DFT results

In incorporated on the Ge sublattice in BaMgAgGe$_2$ (I-4m2, #119) (1 in 18) was studied in GAM, where its density of states within about 0.4 eV of the Fermi level equals 0.335 states/eV per atom.

Within SevenNet-0 (machine-learned potential), a neutral N self-interstitial in Y$_3$Sc$_2$InN$_6$ (P-3m1, #164) (36-atom cell, from the pure elements) is found to have a formation energy of 2.1 eV.

Within r²SCAN, a (010)-oriented surface of thallium(I) fluoride (TlF) (Pmmn, #59) (17.8 Å film) is found to have a theoretical band gap of 2.9 eV.

Within r²SCAN, a (10-10) film of YbZnPb (about 8 Å thick, with Hg for the outermost Zn) is found to have a work function of 4.4 eV.

Within HSE, a (010)-oriented surface of strontium orthogermanate (Sr$_2$GeO$_4$) (P2$_1$/m, #11) (14.6 Å film) is found to have a theoretical smallest direct gap of 4.891 eV.

Within PET-OMat-S (machine-learned potential), a neutral Ga-on-Al antisite (site 2 of 2) in Ga2Al2AsSb3 (P3m1) (32-atom cell, from the pure elements) is found to have a formation energy of 0.0 eV.

A neutral Ru vacancy (site 3 of 3) in Ru3CuAl4 (P4/mmm) (32-atom cell, from the pure elements) was studied in r2SCAN+D3(BJ)-ATM, where its formation energy equals 1.6 eV.

Within r²SCAN, Mg$_4$Sc$_4$Sn$_4$PN$_{11}$ (P1, #1) (far pair) is found to have a theoretical widest gap near the Fermi level of 2.060 eV and a theoretical gap between filled and empty levels of 2.060 eV.

Within r2SCAN+D3(BJ), Bi incorporated on the Nb sublattice in La$_3$NbO$_7$ (Cmcm, #63) (1 in 4) (remark: doubtful: it includes the strain energy of another functional's geometry) is found to have a substitution energy of 7.2 eV.

As measured, undoped YN (Fm-3m) has a band gap of 1.5 eV. Within GGA-PBEsol, Ca incorporated on the Y sublattice in B1 yttrium nitride (1 in 16) is found to have a theoretical widest gap near the Fermi level of 0.234 eV and a theoretical gap between filled and empty levels of 0.000 eV.

TaPd$_9$In$_2$ (I4/mmm, #139) was studied in r²SCAN, where its formation energy equals -0.5 eV/atom.

Within TASK, Cd$_2$HgSSe$_2$ (I-4m2, #119) is found to have an electron effective mass of 0.12 m_e.

Nb$_4$Mn$_6$SiGe (P-3m1, #164) was studied in HSE, where its density of states within about 0.4 eV of the Fermi level equals 0.528 states/eV per atom, its spin polarisation near the Fermi level equals 14.69 % and its largest spin moment on one atom equals 3.907 μB.

Within rVV10, neutral Mo on the Se site (site 2 of 4) in Ta$_2$WMoSe$_8$ (P-6m2, #187) (36-atom cell) is found to have a density of states within about 0.4 eV of the Fermi level of 0.482 states/eV per atom.

A (010)-oriented surface of Ba$_2$CaF$_6$ (Immm, #71) (5.9 Å film) was studied in r2SCAN+SOC (remark: doubtful: it includes the strain energy of another functional's geometry), where its surface energy equals 0.7 J/m2.

Within BEEF-vdW, Pt incorporated on the Pd sublattice (site 1 of 2) in MgPd$_2$Cu (I4/mmm, #139) (1 in 16) is found to have a density of states within about 0.4 eV of the Fermi level of 0.237 states/eV per atom.